* missing aluminum atom near the interface of Al0.25Ga0.75N coherently grown on GaN(0001), 4.2 Å into Al0.25Ga0.75N from interface 1, Ga-face (0001) GaN against Al0.25Ga0.75N, site bonded to 4 N: TASK (remark: one site in one model; one charge is only metastable; the defect moves or rebonds away from this site; a broken-symmetry spin state; the same calculation in HSE06 missed its lab check) transition level above valence band of GaN (+2/+1) -0.23 eV
* interstitial O near the HfO2/GaN(0001) interface, 3.3 Å into the GaN from interface 1, the Ga face, (0001), of GaN against HfO2, bonded to 4 Ga at charge +2, bonded to 2 Ga + 1 N at charge 0: r²SCAN (remark: one site in one model; includes a wider rearrangement of the stack; the defect moves or rebonds away from this site; the same calculation in HSE06 missed its lab check) transition level above valence band of GaN (+2/+1) 0.92 eV, transition level above valence band of GaN (+1/0) 0.95 eV
* N vacancy close to the Si3N4/GaN interface for the two polar orientations of GaN, interface 2, GaN (000-1) (N face)/amorphous Si3N4, d = 2.2 Å into the Si3N4, site bonded to 3 Si atoms: HISS (remark: one site in one model; a nearby site is lower; a lower state of another sort isn't counted; its rebonding leaves an atom further out short of a bond; not converged with the cell's size; the same calculation in HSE06 missed its lab check) transition level above valence band of GaN (+3/+1) 1.83 eV
* missing aluminum atom near the interface of Al0.5Ga0.5N coherently grown on GaN(0001), d = 6.0 Å into Al0.5Ga0.5N from interface 2, (000-1) N-face of GaN abutting Al0.5Ga0.5N, NN: 4 N: r²SCAN (remark: one site in one model; a metastable level in HSE06; the defect moves or rebonds away from this site; not converged with the cell's size; the same calculation in HSE06 missed its lab check) transition level above valence band of GaN (+3/+2) 0.29 eV
* a Ga vacancy near the interface of Al2SiO5 on GaN(0001), 1.5 Å into the GaN from interface 2, the N face, (000-1), of GaN against Al2SiO5, at a site bonded to 4 N: r²SCAN (remark: one site in one model; the defect moves or rebonds away from this site; includes a wider rearrangement of the stack; not converged with the cell's size; the same calculation in HSE06 missed its lab check) transition level above valence band of GaN (+3/+2) 0.74 eV
* Ga vacancy near the SiO2/GaN(1-100) interface, interface 2, 6.2 Å into GaN, 4×N coordination: r²SCAN (remark: one site in one model; a metastable level in HSE06; the defect moves or rebonds away from this site; a broken-symmetry spin state; the same calculation in HSE06 missed its lab check) transition level above valence band of GaN (+2/+1) 0.10 eV
* F on N's site with added H near the interface of Al2O3 on GaN(0001), 0.4 Å from the Al2O3/Ga-face GaN(0001) interface (interface 1), on the GaN side: r²SCAN (remark: one site in one model; one charge is only metastable; includes a wider rearrangement of the stack; the same calculation in HSE06 missed its lab check) transition level above valence band of GaN (+1/0) 2.86 eV, transition level above valence band of GaN (+1/-1) 2.42 eV